tetragonal AlSF(101) surface (P4₂/mmc, no. 131) by GGA-PBEsol -> VBM depth below vacuum 7.02 eV
orthorhombic silver sulfate(111) surface (Fddd, no. 70) by r2SCAN+rVV10 -> VBM depth below vacuum 5.56 eV
Li3Mg2Zn2NbS8 (P-4), (110) surface by r²SCAN -> VBM depth below vacuum 5.77 eV
Ni8Cr2O11 (P-3), (0001) surface by r2SCAN+U -> VBM depth below vacuum 4.83 eV
MgSc8(SH)6S10 (C2), (001) surface by r²SCAN -> VBM depth below vacuum 6.53 eV
Rb2Hf3Te7 (P63/m), (0001) surface by r2SCAN+rVV10 -> VBM depth below vacuum 1.76 eV
GdVO4 (I41/amd), (100) surface by r²SCAN -> VBM depth below vacuum 7.52 eV
monoclinic Tl₂Ti₅O₁₁(100) surface (P2₁/m, no. 11) by r2SCAN+U+rVV10 -> VBM depth below vacuum 6.25 eV
orthorhombic Sb₂SiO₅(110) surface (Cmc2₁, no. 36) by r²SCAN -> VBM depth below vacuum 5.98 eV
hexagonal Zr₃N₂F₆(0001) surface (P6̄2m, no. 189) by r²SCAN -> VBM depth below vacuum 7.19 eV
tetragonal PdPtSe₂(121) surface (P4₂/m, no. 84) by r²SCAN -> VBM depth below vacuum 5.49 eV
rhombohedral ZnBe₂N₂(101̄1) surface (R3̄m, no. 166) by r²SCAN -> VBM depth below vacuum 4.45 eV
orthorhombic GaOF(100) surface (Pnma, no. 62) by r2SCAN+rVV10 -> VBM depth below vacuum 8.33 eV
orthorhombic Ba₄RuO₅(001) surface (Immm, no. 71) by r²SCAN -> VBM depth below vacuum 1.64 eV
tetragonal TlBa₂Ta₃O₁₀(001) surface (P4/mmm, no. 123) by r2SCAN+rVV10 -> VBM depth below vacuum 6.13 eV
monoclinic Tl₃ScIn₂Se₆(001) surface (C2/m, no. 12) by r2SCAN+rVV10 -> VBM depth below vacuum 4.19 eV
LiNbO3-type zinc metastannate(112̄0) surface (R3c, no. 161) by r²SCAN -> VBM depth below vacuum 7.20 eV
tetragonal aluminum telluride(001) surface (I4̄2d, no. 122) by r²SCAN -> VBM depth below vacuum 5.83 eV
tetragonal Al₃SbP₂(103) surface (P4̄2₁m, no. 113) by r2SCAN+rVV10 -> VBM depth below vacuum 5.37 eV
Cs2CaCl4 (I4/mmm), (001) surface by r²SCAN -> VBM depth below vacuum 6.45 eV
monoclinic Na₂CrO₃(010) surface (Cc, no. 9) by r²SCAN -> VBM depth below vacuum 1.66 eV
monoclinic Ba₉Bi₂Te₆(101̄) surface (P2₁/c, no. 14) by r2SCAN+rVV10 -> VBM depth below vacuum 3.41 eV
orthorhombic SrGeOSe₂(102) surface (P2₁2₁2₁, no. 19) by r2SCAN+rVV10 -> VBM depth below vacuum 5.87 eV
Ag2CdSiO4 (Pc), (010) surface by r2SCAN+rVV10 -> VBM depth below vacuum 5.84 eV